Computed values

Sc₂Zr₃Zn₂ (R3m), Au_{Zn} (next to 4 Sc, 3 Zn and 4 Zr), substituted fraction x = 1/8 by r²SCAN+D3(BJ)-ATM -> energy of substitution -0.72 eV
Y2Pd4ZnSi3 (P-4m2), Ag substituting for Zn, 1 in 4 by r²SCAN+SOC (remark: doubtful: it includes the strain energy of another functional's geometry) -> energy of substitution 1.09 eV